[r2SCAN ΔSCF on r2SCAN+rVV10 geometries] Cl–Si(111) (one Si–Cl bond per top-layer atom), O atom (bonded to 2 Si of the surface; one of 2 alike) of reacted RuO4 (split into ClO2Ru (with Cl from the slab, on Si) and 2 × O (on Si)), surface coverage 0.87 nm⁻² (remark: not checked against measurements; other products may be lower): chemical shift ΔE_b of the oxygen 1s binding energy relative to oxygen bonded to ruthenium in RuO4 vapour = -2.62 eV, O 1s BE shift, initial-state part (reference: O bonded to Ru in gas-phase RuO4) = -1.58 eV, final-state contribution to the O 1s core-level shift relative to O bonded to Ru in gas-phase RuO4 = -1.04 eV
[HSE06] 4H-CSi (P6_3mc, No. 186), complex formed by substitutional Cl on the C site and substitutional vanadium on the Si site, 4H polytype, charge +2, spin 1, on the quasi-cubic site of C and the quasi-cubic site of Si, about C3v symmetry, nucleus: C with 4 Si at 1.87 to 1.89 Å, 4.02 Å from the atom with the most spin, mean of 6 alike: carbon-13 contact hyperfine coupling = 3.10 MHz, dipolar part of the ¹³C hyperfine interaction, (A∥ − A_iso)/2 = 0.52 MHz, net unpaired spin inside the atomic Voronoi polyhedron = 0.006 electrons, s contribution to the site's PAW-sphere spin magnetisation = 0.001 electrons, net p-electron spin within the atom's projector augmented-wave sphere = 0.003 electrons